DFT results

With r2SCAN, we obtain for an O atom (bonded to 2 In, 1 Ga and 1 Zn; 3.42 Å from the defect) at an O vacancy (charge +2; the missing O was bonded to 3 In; nearest metals In at 2.3 Å, In at 2.5 Å, In at 2.7 Å, In at 3.2 Å and Ga at 3.5 Å) in amorphous InGaZnO4 (cooled at 270 K/ps) (remark: such values missed their lab check; a learned potential made the glass) a ¹⁷O QCC (C_Q) of -2.18 MHz and an EFG tensor asymmetry of 0.82.